Simulation summary

the reaction Zn(C2H5)Cl* → ZnCl* + C2H5* on Co(0001) by r2SCAN+rVV10//rev-vdW-DF2 (remark: the same calculation in rev-vdW-DF2 missed its lab check; only an estimate, as no saddle converged; a reactant or product has no intact minimum) => apparent activation energy relative to the gas-phase reactant -1.20 eV
amorphous oxide with a metal composition of In:Ga:Zn = 3:1:1, O atom (bonded to 2 In, 1 Ga and 1 Zn; 2.64 Å from the defect) at an O vacancy holding one H (charge +1; as H on metal; the missing O was bonded to 3 In and 1 Ga; nearest metals Ga at 1.7 Å, In at 2.3 Å, In at 2.6 Å, In at 2.7 Å and In at 3.3 Å) by r2SCAN meta-GGA (remark: such values missed their lab check; a learned potential made the glass; the sign means little, as η is near 1) => ¹⁷O C_Q 1.23 MHz, asymmetry parameter of the nuclear quadrupole interaction 0.97
the aqueous cleavage of the Si-N bond of Si(OH)2-NH in the ring Si(OH)2NH(SiH2NH)3 (a cluster model of silicon nitride) by OH⁻, 3 further explicit waters, etchant at 1 mol/L, associative path by r2SCAN-D4/SMD//B3LYP-D4 (remark: this method missed its lab check) => G(reactant complex) − G(separated reactants) at 25 °C -13.8 kJ/mol, Gibbs free energy difference ΔG at 25 °C of transition state 1 (Si-O formation accompanied by H transfer) with respect to the sum of the isolated reactants 42.6 kJ/mol, ΔG(INT1, adduct) at 25 °C relative to separated reactants 7.5 kJ/mol, relative free energy at 25 °C of the adduct formed as the second intermediate, with the sum of the isolated reactants set to zero 52.1 kJ/mol, relative Gibbs energy of the post-reaction complex (25 °C, separated reactants as zero) -38.8 kJ/mol
BaIr$_{2}$In$_{9}$ (space group P6/mmm), r2SCAN lattice parameters and atomic positions by r2SCAN+SOC + Boltzmann transport with a constant mean free path (remark: the same calculation in r2SCAN missed its lab check) => Hall carrier concentration n$_{H}$ at 295 K (from the magnitude of the mean R$_{H}$) 0.523 ×10²² cm⁻³, μ$_{Hall}$/ℓ (T = 295 K, MFP ℓ in nm) 2.61 cm² V⁻¹ s⁻¹
SiH$_{3}$Br adsorbate on Mo(110) by detailed balance with unit sticking on rev-vdW-DF2 (remark: this method missed its lab check on binding energies; some starts fell apart, so it may be short-lived) => log10 of the desorption rate constant in s⁻¹ at 200 °C -10.7, log10 of the desorption rate constant in s⁻¹ at 300 °C -6.0, log10 of the desorption rate constant in s⁻¹ at 400 °C -2.7
reaction Mo((CH3)3CN)2(CH3NCH2)(N(CH3)2)* → Mo((CH3)3CN)2(N(CH3)2)* + CH3NCH2* on Si-terminated Mo3Si(110) by rev-vdW-DF2 (remark: the barrier may be too low, as DFT didn't follow the whole path) => Mo-N bond length in the transition state (breaking bond) 2.98 angstrom, magnitude of the imaginary frequency at the transition state in the rigid-slab approximation 106 cm⁻¹, net QTAIM charge on the adsorbate in the transition state -1.44 e, ΔE$_{ZPE}$‡ for the forward reaction -0.03 eV
wurtzite Ga0.75Sc0.25N with La on 2.08% of the cation sites, stress-free, one quasi-random Ga35Sc12LaN48 cell, single domain by DFT (PBEsol) (remark: the same calculation in r2SCAN+rVV10 missed its lab check) => piezo coefficient d33 10.1 pm/V, piezo coefficient d31 -4.1 pm/V, piezo coefficient d15 -4.3 pm/V, d$_{33,f}$ with in-plane substrate clamping, along c 6.33 pm/V
4H-SiC (space group P6$_{3}$mc), Si-site vacancy paired with Cl substituting for C, 4H polytype, charge 0, spin 1/2, on the hexagonal site of C and the quasi-cubic site of Si, about C1 symmetry, nucleus: C with 4 Si at 1.87 to 1.90 Å, 2.93 Å from the atom with the most spin by r2SCAN on HSE06 geometries (remark: in a test radical the isotropic part was over 25% off the all-electron value) => carbon-13 contact hyperfine coupling 15.8 MHz, b(¹³C) (where A∥ = a + 2b) 3.29 MHz
the aqueous cleavage of the Si-O bond of Si(CH3)(OH)2-OH (a cluster model of a low-k organosilicate) by HF, 3 further explicit waters, etchant at 1 mol/L, an alternative to the lowest path found, associative path by ωB97M-V/SMD//B3LYP-D4 (remark: this method missed its lab check) => largest free energy barrier at 25 °C measured from the reactants or any preceding minimum 76.9 kJ/mol
dissociative electron capture by gaseous NiHCl to give NiH + Cl⁻ by CCSD(T)//ωB97X-D3(BJ) (remark: not checked against measurements) => thermodynamic threshold energy at 0 K -0.15 eV
hydroxylated monoclinic ZrO2(-111), with 4.5 bridging OH per nm², C atom (in C6H18N3Zr; bonded to 3 H and N; one of 6 alike) of the adsorbed product of the step O-H* + Zr(NMe2)4 → O-Zr(NMe2)3* + HNMe2, coverage 0.75 per nm² by r2SCAN ΔSCF on r2SCAN+rVV10 geometries (remark: its lab check passed, but had no case like this; the product may have lower forms) => C 1s binding energy (referenced to the vacuum level of the adsorbate-free surface, calibrated to one measured line) 290.10 eV
an isolated pair of neutral N and P atoms, lowest electronic state found, the interaction energy over the bare nuclei's repulsion by scalar-relativistic r2SCAN (remark: not checked against measurements) => screening function at r = 0.8 Å 0.0360, screening function at r = 0.9 Å 0.0217, screening function at r = 1 Å 0.0111, screening function at r = 1.1 Å 0.00387, screening function at r = 1.2 Å -0.000856, screening function at r = 1.3 Å -0.00374
threefold-coordinated C atom on a top-layer Si site (three C neighbors, one dangling bond) near the polar 4H-SiC/SiO$_{2}$ interface in model 4, 1.1 Å deep in 4H-SiC, interface 1, Si-face (0001) 4H-SiC/SiO$_{2}$ by r2SCAN meta-GGA (remark: one site in one model; one charge is only metastable; the same calculation in HSE06 failed its lab check) => ε(0/-1) − E$_{VBM}$, 4H-SiC 2.87 eV
the reaction SiH2Cl* → SiH2* + Cl* on Si-terminated ZrSi2(021) (axes c < a < b) by optB88-vdW//rev-vdW-DF2 (remark: not checked against measurements) => reaction energy for separately adsorbed reactants and products -0.50 eV
hydrolysis of the Si–Cl bond in Si(SiH$_{3}$)$_{3}$–Cl (a cluster model of halogen-etched silicon) in aqueous solution, associative pathway in pure water, 3 extra explicit H2O by r2SCAN-D4/SMD//B3LYP-D4 (remark: this method missed its lab check) => G(reactant complex) − G(separated reactants) at 25 °C 22.4 kJ/mol, ΔG(separated reactants → intermediate adduct) at 25 °C 22.6 kJ/mol, G$_{rel}$ of transition state 2 (H transfer and Si–Cl bond rupture, 25 °C, zero at the isolated reactants) 26.2 kJ/mol, relative Gibbs energy of the post-reaction complex (25 °C, separated reactants as zero) 0.5 kJ/mol
the gas-phase dissociative electron attachment e⁻ + WF5Cl → WF5 + Cl⁻ by PBE0-D3(BJ)//ωB97X-D3(BJ) (remark: not checked against measurements) => thermodynamic threshold energy at 0 K -0.24 eV
the first intermediate in the aqueous cleavage of the Si-N bond of Si(NH2)2F-NHSiH3 (a cluster model of silicon nitride) by water, 2 further explicit waters, in pure water, associative path; at this point: adduct by ωB97M-V/SMD//B3LYP-D4 => Si-N Wiberg bond order (bond to the leaving group) 0.74, IAO charge on the central Si atom 1.80 e, intrinsic atomic orbital (IAO) charge of the departing nitrogen -1.19 e, WBI of the newly formed Si–O bond 0.30
amorphous SiO$_{2}$ with 4.1 OH groups/nm², surface O atom (bonded to Si, and to Si of the adsorbate; 0.4 Å below the adsorbate-free surface's top heavy atom) beside the adsorbed product of the step O-H* + SiMe3Cl → O-SiMe2Cl* + CH4, adsorbate coverage of 0.69 per nm² by HSE06 ΔSCF on r2SCAN+rVV10 geometries (remark: its lab check passed, but had no case like this; one small patch, and a learned potential made the glass; the surface is metastable, as it has a lower form; the product may have lower forms) => O 1s binding energy (referenced to the vacuum level of the adsorbate-free surface, calibrated to one measured line) 538.05 eV, ΔBE(O 1s) vs. the substrate peak -0.12 eV
reaction WCl$_{4}$(g) + e⁻ → WCl$_{3}$⁻(g) + Cl(g) by ωB97M-V//ωB97X-D3(BJ) (remark: not checked against measurements) => thermodynamic threshold energy at 0 K 1.96 eV
diffusion of S toward the bulk at the Al-terminated θ-CuAl$_{2}$(001) surface, 1.4 S atoms/nm², from its most stable site on the surface to that 2.15 to 5 Å deep by rev-vdW-DF2 (remark: not checked against measurements; rough, as the saddle is mainly a motion of other atoms) => ZPE correction to the activation energy -0.01 eV, kinetic prefactor (300 °C) 4.5e+12 s⁻¹
amorphous Al2O3 with 7.2 OH per nm², reaction [C2H3O2]* + AlMe3 → Me* + [C2H3O2]AlMe2* (AlMe3 = trimethylaluminium) at a full inhibitor layer of acetic acid (bound by AcOH + OH* → C2H3O2* + H2O; 5.4 per nm²), less one molecule per cell,, 1.11 nm² cell by ωB97M-V//r2SCAN+rVV10 (remark: not checked against measurements; a chelated product may be lower; one patch of a glass that a learned potential made; other bonds change too; the reference layer relaxed to a lower form; the slab has a lower form) => reaction energy from the separated reactants to the adsorbed products -0.44 eV
amorphous oxide with a metal composition of In:Ga:Zn = 3:1:2, Ga atom (bonded to 4 O; 3.77 Å from the defect) at interstitial H (charge +1; as a hydroxyl; nearest metals Zn at 2.3 Å, Zn at 2.3 Å, In at 2.6 Å, In at 2.9 Å and In at 3.0 Å) by r2SCAN meta-GGA (remark: such values missed their lab check; a learned potential made the glass; the sign means little, as η is near 1) => ⁷¹Ga quadrupole coupling constant (C_Q) 14.0 MHz, asymmetry parameter of the nuclear quadrupole interaction 0.92
gamma''-NbNi$_{3}$ (space group I4/mmm) by RPBE + Boltzmann transport with electron-phonon scattering (remark: the same calculation in r2SCAN missed its lab check) => a-axis phonon-limited resistivity at 295 K 10.1 uOhm cm, ρ$_{ph}$ along the c axis at 295 K 18.9 uOhm cm, phonon-limited electrical resistivity at 295 K from the direction-averaged conductivity 12.0 uOhm cm, electron mean free path λ at 295 K, from the ρλ product and the phonon-limited resistivity 11.4 nm
the reaction Mo(NH2)I2* → Mo(HI)(NH)I* on Mo/N-terminated β-Mo2N(001) by rev-vdW-DF2 (remark: this method puts whole depositions too far uphill; the program warned about an electronic state) => reaction energy for separately adsorbed reactants and products 2.17 eV